1. cubic Cu in Fm-3m, manganese as a solute on the (100) face, surface: vicinal (9 -1 1) (no reconstruction), step-edge direction: [011], terrace width: 11.4 Å, coverage: 1 Mn per 7.6 Å of step: RPBE on rescaled PBEsol geometries (remark: not checked against measurements; the binding is too near zero to tell its sign) binding energy to the step (from its best terrace site to its best step site, positive if it gathers at steps) 0.04 eV, change in the step energy per length (on moving the Mn from the terrace to the step) -6 meV/Å, log10 of the ratio of its best step site's occupancy to its best terrace site's (dilute Boltzmann estimate at 25 °C) 0.8, log10 of the ratio of its best step site's occupancy to its best terrace site's (dilute Boltzmann estimate at 200 °C) 0.5, log10 of the ratio of its best step site's occupancy to its best terrace site's (dilute Boltzmann estimate at 400 °C) 0.3
2. hexagonal Ru in P63/mmc, atomic O_ads on the (0001) face, (01-19) vicinal, no reconstruction, terraces averaging 10.5 Å in width separated by alternating A- and B-type steps, for the close-packed A-step with a square microfacet, coverage of one O per 8.1 Å of step: RPBE on rescaled PBEsol geometries (remark: not checked against measurements; the binding is too near zero to tell its sign) binding energy to the step (from its best terrace site to its best step site, positive if it gathers at steps) 0.03 eV, change in the step energy per length (on moving the O from the terrace to the step) -4 meV/Å, log10 of the ratio of its best step site's occupancy to its best terrace site's (dilute Boltzmann estimate at 25 °C) 0.5, log10 of the ratio of its best step site's occupancy to its best terrace site's (dilute Boltzmann estimate at 200 °C) 0.3, log10 of the ratio of its best step site's occupancy to its best terrace site's (dilute Boltzmann estimate at 400 °C) 0.2